- ZnO in No. 186, substitutional Na on the Zn site at a perfect basal ⟨a⟩ screw dislocation, Burgers vector 1/3⟨11-20⟩, line along ⟨11-20⟩, core structure: shuffle set, in the middle of a six-membered ring, one defect per 12.9 Å of line: r²SCAN distance from Na to its nearest atom (at the core, charge -1) 2.23 Å, Löwdin charge of Na (at the core, charge -1) 0.68 e, distance of its best site from the core's centre (charge -1) 1.2 Å, excess Voronoi volume of its best site in the clean core (charge -1) -0.4 %